Computed values

crystal, case, functional, remark, Zn 1s BE shift (initial state only) vs. mean Zn BE of the defect-free film [eV], initial-state zinc 1s core-electron binding energy minus that of the same atom without the defect [eV]
"InGaZnO4 (amorphous, low density, 5.53 g/cm³)", "Zn atom (bonded to 4 O; 3.53 Å from the defect) at an O vacancy holding two H (charge 0; as two H on metals; the missing O was bonded to 2 In and 1 Zn; nearest metals In at 2.0 Å, Zn at 2.1 Å, In at 2.1 Å, Zn at 3.6 Å and Zn at 3.6 Å)", DFT-r2SCAN, not checked against measurements; a learned potential made the glass; with the core hole its sign may differ, 0.33, -0.05